Simulation summary

We ran r2SCAN meta-GGA on the vanadium manganese cobalt silicide VMn4Co10Si5 (#166) and found that its density of states at the Fermi energy is 0.26 per eV per atom.
We ran r2SCAN meta-GGA on Pd4BaSbAs2 (#123) and found that its density of states at the Fermi energy is 0.47 per eV per atom.
When Mg8RhAu2 (C2/m) is calculated with r2SCAN meta-GGA, the density of states at the Fermi energy is 0.35 per eV per atom.
We ran r2SCAN meta-GGA on the cobalt aluminum silicide Co6AlSi (#123) and found that its density of states at the Fermi energy is 0.41 per eV per atom.
We ran r2SCAN meta-GGA on intermetallic La2Ag4InAl3 (#115) and found that its density of states at the Fermi energy is 0.62 per eV per atom.
When intermetallic BaRhPtSn2 (#129) is calculated with r2SCAN meta-GGA, the density of states at the Fermi energy is 0.62 per eV per atom.
When Mg4Ba2GeSi3 (#115) is calculated with r2SCAN meta-GGA, the density of states at the Fermi energy is 0.24 per eV per atom.
We ran r2SCAN meta-GGA on Mn3CoAsP3 (Pm) and found that its density of states at the Fermi energy is 0.25 per eV per atom.
We ran r2SCAN meta-GGA on intermetallic Sc3Ir2In3 (#189) and found that its density of states at the Fermi energy is 0.59 per eV per atom.
We ran r2SCAN meta-GGA on intermetallic TiMnCo2 (#123) and found that its density of states at the Fermi energy is 0.22 per eV per atom.
When intermetallic Y3Zn2Ga9 (#71) is calculated with r2SCAN meta-GGA, the density of states at the Fermi energy is 0.23 per eV per atom.
When Ca2Cu4In3 (Cmce) is calculated with r2SCAN meta-GGA, the density of states at the Fermi energy is 0.40 per eV per atom.
We ran r2SCAN+rVV10 on Ge5Te6 (#12) and found that its density of states at the Fermi energy is 0.54 per eV per atom.
When intermetallic MnAu3Zn4 (#12) is calculated with r2SCAN meta-GGA, the density of states at the Fermi energy is 0.27 per eV per atom.
We ran r2SCAN meta-GGA on intermetallic CuAl (#191) and found that its density of states at the Fermi energy is 0.30 per eV per atom.
We ran r2SCAN+rVV10 on La8GeTe4S3 (#166) and found that its density of states at the Fermi energy is 0.47 per eV per atom.
We ran r2SCAN meta-GGA on intermetallic Rh3PdPt12 (#123) and found that its density of states at the Fermi energy is 1.27 per eV per atom.
We ran r2SCAN meta-GGA on RhIrZn4Ge2 (P-6m2) and found that its density of states at the Fermi energy is 0.18 per eV per atom.
When intermetallic Y11Au4Al9 (#65) is calculated with r2SCAN meta-GGA, the density of states at the Fermi energy is 0.53 per eV per atom.
We ran r2SCAN meta-GGA on Au6ZnAl2 (Fmmm) and found that its density of states at the Fermi energy is 0.24 per eV per atom.
When Si7C (#215) is calculated with r2SCAN meta-GGA, the density of states at the Fermi energy is 0.024 per eV per atom.
When the gold indium gallium germanide AuIn3Ga3Ge2 (#189) is calculated with r2SCAN meta-GGA, the density of states at the Fermi energy is 0.34 per eV per atom.
We ran r2SCAN meta-GGA on the indium tantalum sulfide InTaS2 (#194) and found that its density of states at the Fermi energy is 0.35 per eV per atom.
When intermetallic BaPt2Al5 (#71) is calculated with r2SCAN meta-GGA, the density of states at the Fermi energy is 0.27 per eV per atom.